DFT results

## RbPb<sub>2</sub>Br<sub>5</sub> in Fmmm, No. 69, substitutional In on the Pb site (InPb), 1-in-8 replacement
r²SCAN+rVV10 results
M<sub>tot</sub> per cell: 1 μB
maximum spin magnetic moment on a single atom: 0.352 μB

## AgCdInS3 in Cm, (010) surface, 8.1 Å film
DFT (LDA) results
E<sub>vac</sub> − E<sub>CBM</sub>: 4.80 eV